Formula  Theory  Remark  Result
In(101)/La2O3(0001) stack  r2SCAN+rVV10  this method failed a lab check: a work of adhesion's change between two substrates  work of separation 0.590 J/m²; work of adhesion (at most twice the metal's surface energy) 0.591 J/m²; contact angle 81.7 degrees
rhombohedral InSe(0001)/α-Mg3Sb2(0001) interface, lattice match 2  r2SCAN+rVV10  -  work of separation 0.330 J/m²; shortest distance across 2.99 Å; interface dipole 0.459 eV